compound; symmetry; system; theory; remark; energy of formation [eV]
YHfCoAs₂; P6₃mc, no. 186; neutral antisite As on the Co sublattice, 30-site supercell, all Δμ = 0 relative to the elemental phases; PBEsol; -; 2.33
MoSn₃S₄Te₄; Cm, no. 8; neutral antisite Mo on the Te sublattice (3-fold site), 24-site supercell, all Δμ = 0 relative to the elemental phases; r²SCAN; -; 1.72
Hf₅TaC₂; P3m1, no. 156; neutral H interstitial defect, 32-site supercell, all Δμ = 0 relative to the elemental phases; HSE06; doubtful: it includes the strain energy of another functional's geometry; -0.85
Au₂In₃Sn; P4̄m2, no. 115; neutral In-site vacancy (site 1 of 3), 24-site supercell, all Δμ = 0 relative to the elemental phases; r²SCAN; doubtful; 0.65